Within r²SCAN+rVV10, Ga3 In3 N4 Sb2 (Cm) (ε_biax = +3% in the (100) plane) is found to have a volume of 18.5 Å³ per atom.